DFT results

formula & space group & method & remark & magnetic moment [Bohr magnetons per atom] \\
\hline
CoRu$_{2}$Cu & #123 & DFT-PBEsol & doubtful & 0.16 \\